{"formula": "a bilayer of ZrSSe (S-Zr-Se from the bottom) on SnSe2 in AbC AcB stacking", "case": "sites lettered from the bottom, anions in capitals, strained to a common lattice", "xc": "HSE06 on r2SCAN+rVV10 geometries", "remark": "not checked against measurements", "valence band maximum relative to the vacuum above (at 0.24 of the way from Γ to M) [eV]": -6.516, "share of the valence band maximum on layer 1 from the bottom [%]": 99, "share of the valence band maximum on layer 2 from the bottom [%]": 1, "conduction band minimum relative to the vacuum above (at M) [eV]": -5.152, "share of the conduction band minimum on layer 1 from the bottom [%]": 65, "share of the conduction band minimum on layer 2 from the bottom [%]": 35}
{"formula": "product-side complex along the gas-phase abstraction path from MoCl5 + GeH3 to MoCl4 + GeH3Cl", "case": "S = 1", "xc": "ωB97X-D3(BJ)", "Mo-Cl distance (bond that the reaction breaks) [Å]": 2.66, "Mo-Cl Mayer bond order (bond that the reaction breaks)": 0.38, "Ge-Cl distance (bond that the reaction forms) [Å]": 2.20, "Ge-Cl Mayer bond order (bond that the reaction forms)": 0.82}
{"formula": "(-111) facet of monoclinic HfO2 hydroxylated to 2.3 terminal and 2.3 bridging OH sites per nm²", "case": "band of the symmetric C-H stretch of CH2 bonded to Al and C (one mode per cell) at the reacting site after the step O-H* + AlEt3 → O-AlEt2* + C2H6, computational cell 1.3 nm² in area", "xc": "GGA-PBEsol", "remark": "not checked against measurements; the product may have lower forms; rough, from few k-points", "infrared intensity (per cell, summed over both in-plane directions) [km/mol]": 24}
{"formula": "SiHCl3(ads) → SiHCl2(ads) + Cl(ads) on iPr-dad-precovered (0.6 nm⁻²) Ni/Si-terminated NiSi(111)", "case": "1.54 nm² cell, iPr-dad: 1,4-diisopropyl-1,4-diazabutadiene", "xc": "r2SCAN+rVV10//rev-vdW-DF2", "remark": "the same calculation in rev-vdW-DF2 missed its lab check on clean surfaces' barriers; the path may rise further; only an estimate, as no saddle converged", "activation barrier from the adsorbed reactant [eV]": 0.22, "reverse activation barrier from the separately adsorbed products [eV]": 1.93}
{"formula": "Li/Nb co-doped rocksalt GaN with 16.7% Li and 16.7% Nb on the cation sites", "case": "no applied stress, one SQS realization with cell contents Ga32Li8Nb8N48", "xc": "r2SCAN meta-GGA", "remark": "not checked against measurements", "lattice constant a [Å]": 4.283}
{"formula": "reaction [Au(H2O)4]³⁺ + C10H12N2O8⁴⁻ = [Au(C10H13N2O8)(OH)]⁻ + 3 H2O in water", "case": "ligand, in any protonation state: ethylenediaminetetraacetate", "xc": "r2SCAN-D4/SMD//B3LYP-D4 with no outer waters", "remark": "the same calculation in ωB97M-V/SMD missed its lab check; the method's mean absolute error on like measurements is 10.1 log units", "log10 of the binding constant at 25 °C": 86.5}
{"formula": "CoTi", "sg": "Pm-3m", "case": "neutral Ti vacancy, reconstructed, with one Co atom moved from its own site to a site of Ti, removed Ti referred to the pure element", "xc": "PBEsol on rescaled r2SCAN geometries", "remark": "not checked against measurements; run without spin, though r2SCAN and PBEsol would make the crystal ferromagnetic; the whole cell distorts around the lone vacancy, so it may depend much on the cell's size", "formation energy [eV]": 1.60}
{"formula": "ZrC", "sg": "Fm-3m", "case": "Ti migration by the vacancy mechanism, on Zr's site, paired with a vacancy of Zr", "xc": "r2SCAN meta-GGA", "remark": "this method missed its lab check; a lower path may be missing", "activation energy of diffusion at a fixed vacancy concentration [eV]": 4.72}
{"formula": "initially bare Au(111), after adsorbing 1.1 F per nm²", "case": "removal of one surface atom as Au(g), 0.87 nm² cell", "xc": "rev-vdW-DF2//r2SCAN+rVV10", "remark": "not checked against measurements; an upper bound", "removal energy (at the easiest site found, with any ligands taken from the surface) [eV]": 3.82}
{"formula": "(111) surface of germanium with every outermost atom terminated by a single hydrogen atom", "case": "etch step (*Ge)SiH2F → *GeH + SiHF(g) (SiHF leaving), simulation box with 1.25 nm² in-plane area", "xc": "r2SCAN+rVV10", "remark": "its k-points omit Γ, so the gap may be too wide", "highest occupied level of the slab (before the step, relative to vacuum) [eV]": -4.79, "lowest unoccupied level of the slab (before the step, relative to vacuum) [eV]": -3.30, "highest occupied level of the slab (after the step, with any gaseous product gone, relative to vacuum) [eV]": -4.69, "lowest unoccupied level of the slab (after the step, with any gaseous product gone, relative to vacuum) [eV]": -3.20}
{"formula": "O vacancy in the interfacial region of orthorhombic HfO2(100) on amorphous SiO2", "case": "interface 1, 3.0 Å deep in orthorhombic HfO2, Hf coordination 4", "xc": "HISS", "remark": "one site in one model; shallow levels aren't counted", "stable charge with the Fermi level at the VBM of orthorhombic HfO2 [e]": 2, "stable charge with the Fermi level at the CBM of orthorhombic HfO2 [e]": -2}
{"formula": "reaction [Sr(C2H7O7P2)(H2O)7]⁺ ⇌ [Sr(C2H6O7P2)(H2O)5] + 2 H2O + H⁺ in aqueous solution", "case": "ligand, in any protonation state: 1-hydroxyethane-1,1-diphosphonate", "xc": "r2SCAN-D4/SMD//B3LYP-D4 with no outer waters and a literature proton hydration energy", "remark": "the same calculation in ωB97M-V/SMD missed its lab check; the method's mean absolute error on like measurements is 4.0 log units", "pKa at 25 °C": -3.5}
{"formula": "isolated slab with 8 metal-atom layers built from bulk ferroelectric Pca21 ZrO2 in the (011) orientation", "case": "polar axis ∥ c, 1×2 cell (76 Å²), F⁻ added on the (+) face and O→F substitution on the (−) face, 1 each per cell", "xc": "one-shot HSE06 on r2SCAN+rVV10 orbitals and geometries", "remark": "not checked against measurements; includes the effect of the field from its faces' net charge; the bare film is only metastable; it may have no barrier to the lower form; only metastable", "energy change from the bare film (per pair of charges put on the faces, taking up HF and giving off H2O, negative if favorable) [eV]": -4.480}
{"formula": "a-GaZnO (Ga:Zn = 2:1)", "case": "O atom (bonded to 3 Ga; to 2 Ga and 1 Zn without the defect; 2.98 Å from the defect) at an O vacancy holding two H (charge +2; as one H on metal and a hydroxyl; the missing O was bonded to 2 Ga and 1 Zn; nearest metals Ga at 1.7 Å, Zn at 2.0 Å, Ga at 2.5 Å, Zn at 2.9 Å and Ga at 3.1 Å)", "xc": "LAK on r2SCAN geometries", "remark": "such values missed their lab check; a learned potential made the glass; includes a lasting rearrangement of the glass", "quadrupole coupling C_Q of ¹⁷O [MHz]": 4.86}
{"formula": "luzonite-type AlGa3As4", "case": "point defect Re_Ga, ordered alloy", "xc": "DD-RSH-CAM", "zero phonon line (electron capture at charge +1) [eV]": 1.44, "relaxation energy (electron capture at charge +1) [eV]": 0.07, "emission peak if radiative (electron capture at charge +1) [eV]": 1.37, "emission width at 300 K (electron capture at charge +1) [eV]": 0.14}
{"formula": "gaseous NHSiMe3", "case": "name: trimethylsilylaminyl radical", "xc": "binary-encounter-Bethe (BEB) theory on G0W0 levels//ωB97X-D3(BJ)", "remark": "not checked against measurements", "total electron-impact ionization cross section at 12 eV [Å²]": 0.361, "total electron-impact ionization cross section at 15 eV [Å²]": 1.76, "total electron-impact ionization cross section at 20 eV [Å²]": 5.42, "total electron-impact ionization cross section at 30 eV [Å²]": 10.5, "total electron-impact ionization cross section at 50 eV [Å²]": 14.5, "total electron-impact ionization cross section at 70 eV [Å²]": 15.2}